Calculated properties

- α-cristobalite SiO2(101) with 4.9 NH2 per nm², band of the scissor of NH2 bonded to Si (the higher in wavenumber of 2 such; 4 modes per cell), 1.6 nm² cell: PBEsol (remark: not checked against measurements; one of several forms of this termination) absolute IR intensity A per cell (E-field perpendicular to the surface) 98 km/mol
- hydroxylated m-HfO$_2$(-111) surface (OH coverage: 2.3 nm⁻² terminal, 2.3 nm⁻² bridging), band of the O-C stretch of CH3 bonded to O (the lower in wavenumber of 2 such; 2 modes per cell) at the reacting site after the step O-H* + Hf(OMe)4 → O-Hf(OMe)3* + MeOH, 1.3 nm² cell: rev-vdW-DF2 (remark: not checked against measurements; the product may have lower forms) absolute IR intensity A per cell (E-field perpendicular to the surface) 21 km/mol
- Si(100)-(2×1), with one H on each dimer atom, band of the antisymmetric deformation of CH3 bonded to C (2 modes per cell) at the reacting site after the step Si-H* + Si(nPr)(OMe)3 → Si-Si(nPr)(OMe)2* + MeOH, 1.2 nm² cell: PBEsol (remark: not checked against measurements; the product may have lower forms; rough, from few k-points) integrated IR absorption intensity per cell, summed over both in-plane polarisations 12 km/mol
- otherwise H-covered Ge(001)-2×1, with its top layer of Si, band of the Si-H stretch of SiH bonded to two Ge (one mode per cell) at the reacting site after the step Cl* + H* → HCl(g) (with both atoms from the first of two neighbouring top atoms that aren't dimerised (SiH-Cl and SiH-H); each site atom also has an outer H), 2.6 nm² cell: rev-vdW-DF2 (remark: not checked against measurements; the product may have lower forms) absolute IR intensity A per cell (E-field perpendicular to the surface) 17 km/mol
- clean alpha-Al$_2$O$_3$ (0001), band of the umbrella of CH3 bonded to Si (3 modes per cell) at the reacting site after the step SiMe3(NMe2) → SiMe3* + NMe2*, 1.4 nm² cell: rev-vdW-DF2 (remark: not checked against measurements; the product may have lower forms) absolute IR intensity A per cell (E-field perpendicular to the surface) 14 km/mol
- AlN(0001) with 0.75 ML OH and 0.25 ML H$_2$O on the top-layer Al atoms, band of the wag of OH2 bonded to Al (the higher in wavenumber of 2 such; 2 modes per cell), 1.0 nm² cell: PBEsol (remark: not checked against measurements; the slab has an unscreened polarization field) absolute IR intensity A per cell (E-field perpendicular to the surface) 190 km/mol
- uncovered (0001) face of ruthenium, band of the symmetric C-H stretch of CH3 bonded to N (4 modes per cell) at the reacting site after the step Hf(NMe2)4 → Hf(NMe2)3* + NMe2*, 1.0 nm² cell: rev-vdW-DF2 (remark: not checked against measurements; the product may have lower forms) absolute IR intensity A per cell (E-field perpendicular to the surface) 64 km/mol
- β-Si$_3$N$_4$(0001) with 6.0 NH$_2$/nm² and 6.0 NH/nm², band of the scissor of NH2 bonded to Si (2 modes per cell) at the reacting site before the step N-H* + SiMe2(NMe2)2 → N-SiMe(NMe2)2* + CH4, 1.5 nm² cell: r2SCAN+rVV10 (remark: not checked against measurements) absolute IR intensity A per cell (E-field perpendicular to the surface) 62 km/mol
- clean GaN(10-10), band of the bend of NH bonded to three Ga (2 modes per cell) at the reacting site after the step H2O(g) → OH* + H* (at two bonded surface atoms (bare Ga and bare N)), 1.3 nm² cell: PBEsol (remark: not checked against measurements; the product may have lower forms; rough, from few k-points) integrated IR absorption intensity per cell, summed over both in-plane polarisations 210 km/mol